* the gas-phase dissociative electron attachment e⁻ + HfCpCl2 → HfCpCl + Cl⁻: CCSD(T)//ωB97X-D3(BJ) (remark: not checked against measurements; a ground state's spin is unsure) thermochemical threshold at 0 K 1.69 eV
* H atom transfer from adsorbed SiH3F to the Si-terminated Mo5Si3(110) surface, leaving SiH2F*: r2SCAN+rVV10//rev-vdW-DF2 (remark: the same calculation in rev-vdW-DF2 missed its lab check; the barrier may be too low, as DFT didn't follow the whole path; it probably has a faster way to split) activation energy from the adsorbed reactant 0.03 eV, transition-state energy relative to the gas-phase reactant -1.38 eV